With HSE06, we obtain for Ag4InLa [Cmmm] (remark: without LO-TO splitting) a highest zone-center phonon of 190 cm⁻¹.